Simulation summary

* TiPt (P4/mmm, No. 123), neutral O interstitial, 32-atom supercell: DFT-PBEsol electronic DOS in a window of about ±0.4 eV centered on the Fermi energy 0.917 states/eV per atom